Calculated properties

[a study of an altermagnet's splitting in HSE06 (with r2SCAN's k-mesh correction)] OsCrO4 (Pnc2) (remark: from a coarse k-mesh): HSE06 mean altermagnetic band splitting = 0.040 eV
[a test of r2SCAN+U's magnetic order (no splitting calculated)] MgCu3O4 (Pmm2) (remark: not an altermagnet): HSE06 mean altermagnetic band splitting = 0.000 eV